orthorhombic SrMgSi (Pnma) by PET-OMAD-S (machine-learned potential) -> energy of formation -0.4 eV/atom
tetragonal SrCaHf₂N₄ (P4mm), +1.6% biaxial strain parallel to (001) by DFT (r2SCAN) -> strain normal to the (001) plane -1.387 %
rhombohedral WCu₅ (R32) by SevenNet-0 (machine-learned potential) (remark: without LO-TO splitting) -> top optical phonon 232 cm-1
triclinic AgCuIn₂Se₂S₂ (P1) by DFT (r2SCAN) -> mean electron mass 0.07 m_e
Lu2ScS4 (Cm) by DFT (PBEsol) -> energy of formation -2.1 eV/atom
tetragonal CsRbK₄Te₂H₂ (I4/mmm), -4.5% uniaxial strain parallel to [110] by DFT-LDA -> energy relative to the unstrained cell 6.931 meV/atom, uniaxial stress, positive in tension -1.649 GPa
monoclinic In₃GaN₂As₂ (Cm), +1% biaxial strain parallel to (010) by GAM -> lowest optical phonon at the zone centre (negative if imaginary) 54.61 cm⁻¹
trigonal K₂LiIrBr₆ (P-3m1) by rev-vdW-DF2 -> volume 29 Å³/atom
Zn7S6Se (R3m) by DFT (PBEsol) -> elastic constant C13 45.24 GPa, elastic constant C33 139.8 GPa, elastic constant C44 29.24 GPa, Poisson's ratio (Hill average) 0.308, longitudinal speed of sound in a polycrystal 5.255 km/s, transverse speed of sound in a polycrystal 2.769 km/s
tetragonal CaSn₂Sb (P4/mmm), biaxially strained by -4.5% in the (001) plane, cell otherwise fixed by DFT (PBEsol) (remark: doubtful) -> mean Fermi velocity 7.972 10⁵ m/s, energy relative to the unstrained cell 48.00 meV/atom
tetragonal NaBVO₄ (I-4) by HISS -> net moment 0.1 μB/atom
rhombohedral SrHfF₆ (R-3m) by r2SCAN+D3(BJ)-ATM (remark: without LO-TO splitting) -> top optical phonon 625 cm-1